Simulation summary

RbK2ScBr6 [R3]; MACE-MPA-0 (machine-learned potential) (remark: without LO-TO splitting); highest phonon wavenumber at q = 0 (without LO–TO splitting): 202 cm-1
cubic Laves phase TiCr2, under biaxial strain of -1.5% in the (001) plane; HSE06; density of states N(E) averaged over approximately EF ± 0.2 eV: 0.332 states/eV per atom; strain energy per atom: 5.173 meV atom⁻¹; direction-averaged in-plane stress σip (positive for tension): -4.661 GPa